First-principles data

- ordered Zr0.5Ti0.5Si2 (space group P21/m), (010) surface plane, film thickness 3.6 Å: optB88-vdW N(E) within ~0.2 eV of EF 0.525 states/eV per atom